Computed values

MnCuFeGe3 (Imma) by SOGGA (remark: doubtful: it includes the strain energy of another functional's geometry) -> alloy formation enthalpy from the Cmmm parent compounds Mn2FeGe3 and Cu2FeGe3 37.25 meV atom⁻¹